HSE06 ΔSCF on r²SCAN+rVV10 geometries predicts that a surface Si atom (bonded to F and 2 Si, and to O of the adsorbate; 1.4 Å below the adsorbate-free surface's top heavy atom; Si-F 1.61 Å, Si-Si 2.35 Å, Si-adsorbate O 1.65 Å) beside reacted H2O2 (split into 2 × OH (on Si)) on Si(100)-(2×1):F with F–Si–Si–F dimers (coverage 0.85 per nm²) (remark: other products may be lower) has a Si 2p3/2 core ionization energy (relative to the vacuum level of the surface with no adsorbate, calibrated using one experimental peak) of 107.87 eV and a ΔE_B(Si 2p3/2) relative to the substrate line of 2.15 eV.
HSE06 ΔSCF on r²SCAN+rVV10 geometries gives a surface Si atom (bonded to 5 O; 2.0 Å below the adsorbate-free surface's top heavy atom) beside reacted CO2 (inserted into a surface Si-O bond) on dried amorphous SiO2, with strained, exposed Si and 1.4 free OH per nm² (coverage 0.69 per nm²) (remark: its lab check passed, but had no case like this; one small patch, and a learned potential made the glass; the surface is metastable, as it has a lower form; other products may be lower) a Si 2p3/2 core ionization energy (relative to the vacuum level of the surface with no adsorbate, calibrated using one experimental peak) of 109.65 eV and a ΔE_B(Si 2p3/2) relative to the substrate line of 0.80 eV.